Simulation summary

crystal; symmetry; system; method; ionization energy [eV]
YZnAsO; P4/nmm; (100) surface plane, 7.9 Å slab; LDA; 3.84